Crystal & System & Method & Remark & Result \\
\hline
the gas-phase ligand exchange Cu(acac)2 + SiCl4 → Cu(acac)Cl + SiCl3OC(CH3)(CHC(CH3)(O)) & acac: acetylacetonate & ωB97M-V//ωB97X-D3(BJ) & not checked against measurements & doublet-path TS enthalpy at 298 K, elementary step 1 of 2, from separated reactants 37.7 kJ/mol \\
Bi on Zr's site in amorphous Ru50Zr50 & mean over sites & r²SCAN & not checked against measurements; a learned potential made the glass; only 1 site gave a value; sites were chosen for an easy hop of the host's atom & binding energy to a neighboring Zr vacancy (positive = attractive) 0.35 eV; activation barrier for a jump into an adjacent vacant Zr site 0.24 eV \\
amorphous GaZnO_x (Ga/Zn = 1/1) & O atom (neighbours Ga at 1.80 Å (which has 4 O), Zn at 1.91 Å (4 O), Zn at 1.91 Å (4 O); 3.32 Å from the defect) at an O vacancy (charge +2; the missing O was bonded to 1 Ga and 2 Zn; nearest metals Zn at 2.5 Å, Zn at 2.5 Å, Ga at 2.8 Å, Ga at 3.1 Å and Ga at 3.4 Å) & LAK on r²SCAN geometries & such values missed their lab check; a learned potential made the glass; includes a lasting rearrangement of the glass & ¹⁷O quadrupole coupling C_Q (eQV_zz/h) 4.64 MHz; asymmetry parameter η of the electric field gradient tensor 0.54 \\
three-reactant thermal ALD of ruthenium on the Ru(0001) facet, with a Ru(CO)₅ dose, then a CH₃CH₂I dose, then a H₂ dose & doses: 10 Pa for 2 s then 100 Pa for 10 s then 100 Pa for 10 s, with 5 s purges & a mean-field microkinetic model on r²SCAN+rVV10//rev-vdW-DF2 (worse than guessing on published processes) & this model missed its lab check; the model has no sink for the precursor's carbon, so any that stays limits growth; near this end, growth that counts as self-limited may still rise with the dose & lower limit of the ALD temperature window (scanned from 50 to 400 °C) 125 °C \\